Calculated properties

| formula | space group | system | functional | result |
|---|---|---|---|---|
| Ni2PdPt2Co3 | Pmmm, No. 47 | - | DFT-PBEsol | ρ_calc 13.41 g/cm^3; average nearest-neighbor distance ⟨d_NN⟩ 2.539 Å; a-axis lattice constant 3.629 Å; lattice parameter b 3.667 Å; c-axis lattice parameter 7.360 Å; average of the 12 shortest interatomic distances from the Co site 2.574 Å |
| pyrochlore yttrium ruthenate | - | uniaxial [001] strain of -1% | DFT-r2SCAN | ρ_calc 6.251 g/cm^3; average nearest-neighbor distance ⟨d_NN⟩ 2.054 Å; minimum distance from Y to its nearest neighbors 2.197 Å; distance from Y to its farthest first-shell neighbor 2.440 Å; mean strain normal to the load axis 0.302 % |
| Sb2RuFeO6 | P4/mmm | - | DFT-r2SCAN | ρ_calc 6.901 g/cm^3; average nearest-neighbor distance ⟨d_NN⟩ 2.107 Å; a-axis lattice constant 5.551 Å; c-axis lattice parameter 3.876 Å; average of the 12 shortest interatomic distances from the Sb site 2.764 Å |
| Pd2Ge3Si | Aem2, No. 39 | - | DFT-r2SCAN | ρ_calc 7.494 g/cm^3; average nearest-neighbor distance ⟨d_NN⟩ 2.545 Å; a-axis lattice constant 5.903 Å; lattice parameter b 11.66 Å; c-axis lattice parameter 5.906 Å; average of the 9 shortest interatomic distances from the Pd site 2.626 Å |
| PdGe3 | Pmmn | - | DFT-r2SCAN | ρ_calc 7.691 g/cm^3; average nearest-neighbor distance ⟨d_NN⟩ 2.580 Å; a-axis lattice constant 3.220 Å; lattice parameter b 5.383 Å; c-axis lattice parameter 8.081 Å; average distance from the Ge site to the atoms in its nearest-neighbour shell 2.849 Å |
| InCu2AgAu2 | P3m1, No. 156 | - | DFT-PBEsol | ρ_calc 12.84 g/cm^3; average nearest-neighbor distance ⟨d_NN⟩ 2.665 Å; a-axis lattice constant 4.461 Å; c-axis lattice parameter 5.582 Å; average distance from the Au site to the atoms in its nearest-neighbour shell 2.874 Å |
| AlCu2BS4 | Fmm2, No. 42 | - | DFT-HSE06 | ρ_calc 3.732 g/cm^3; average nearest-neighbor distance ⟨d_NN⟩ 2.076 Å |
| Pb2Sr3O7 | I4/mmm, No. 139 | - | DFT-HSE06 | ρ_calc 6.992 g/cm^3; average nearest-neighbor distance ⟨d_NN⟩ 2.226 Å; a-axis lattice constant 4.235 Å; c-axis lattice parameter 20.91 Å; average of the 6 shortest interatomic distances from the Pb site 2.117 Å |
| CoN | F-43m | +1% biaxial strain in the (110) plane | DFT-r2SCAN | ρ_calc 6.404 g/cm^3; average nearest-neighbor distance ⟨d_NN⟩ 1.825 Å; minimum distance from N to its nearest neighbors 1.825 Å; distance from N to its farthest first-shell neighbor 1.838 Å; relative change in the (110) interplanar spacing -1.298 % |
| Zr8C4S | P-4m2, No. 115 | - | DFT-r2SCAN | ρ_calc 6.090 g/cm^3; average nearest-neighbor distance ⟨d_NN⟩ 2.275 Å; a-axis lattice constant 4.773 Å; c-axis lattice parameter 9.693 Å; average of the 6 shortest interatomic distances from the S site 2.465 Å |
| RhRuHf4 | P4/mmm, No. 123 | - | DFT-r2SCAN | ρ_calc 13.82 g/cm^3; average nearest-neighbor distance ⟨d_NN⟩ 2.806 Å; a-axis lattice constant 3.242 Å; average of the 14 shortest interatomic distances from the Hf site 3.089 Å |
| ZrNb2GeO8 | I-42m, No. 121 | - | DFT-r2SCAN | ρ_calc 6.238 g/cm^3; average nearest-neighbor distance ⟨d_NN⟩ 1.928 Å; a-axis lattice constant 4.948 Å; c-axis lattice parameter 10.38 Å; average of the 4 shortest interatomic distances from the Nb site 2.010 Å |